## V2MoRh (space group Fm-3m, cubic)
GGA-PBEsol results
remark: doubtful
mean Fermi velocity: 2.596 10⁵ m/s

## EuGe2-type barium disilicide, (11-20)-plane biaxial strain: -1.5%
r²SCAN results
remark: doubtful
mean Fermi velocity: 5.708 10⁵ m/s
resistivity times mean free path, ρλ (mean over directions): 25.47 10⁻¹⁶ Ω m²

## In (space group R-3m)
GGA-PBEsol results
remark: doubtful
mean Fermi velocity: 11.30 10⁵ m/s

## ZnZr3 (space group Pmm2, orthorhombic)
GGA-PBEsol results
mean Fermi velocity: 2.336 10⁵ m/s
Drude plasma energy (mean over directions): 3.368 eV
resistivity times mean free path, ρλ (mean over directions): 13.45 10⁻¹⁶ Ω m²

## BaSr2Zn (space group P4mm, tetragonal)
WC results
remark: doubtful
mean Fermi velocity: 2.848 10⁵ m/s

## LiAu2Sn (space group Fm-3m, cubic)
r2SCAN+rVV10 results
remark: doubtful
mean Fermi velocity: 11.16 10⁵ m/s

## lithium peroxide (LiO) (space group P42/mmc, tetragonal)
DFT-LDA results
remark: doubtful
mean Fermi velocity: 2.972 10⁵ m/s

## BaGeSi (space group P-6m2, hexagonal)
rev-vdW-DF2 results
remark: doubtful
mean Fermi velocity: 5.205 10⁵ m/s